| Crystal | Functional | d(Si–Si) at the saddle point for the bond being cleaved [Å] | Magnitude of the TS imaginary frequency with the slab atoms held fixed [cm-1] | net Bader charge of the adsorbate at the transition state [e] | Zero-point energy correction to the forward activation energy [eV] |
|---|---|---|---|---|---|
| SiH3SiHSiH3(ads) → SiH3SiH(ads) + SiH3(ads) on ScSi(010) (Sc/Si termination, cell axes c < a < b) | rev-vdW-DF2 | 2.54 | 60 | -1.48 | -0.08 |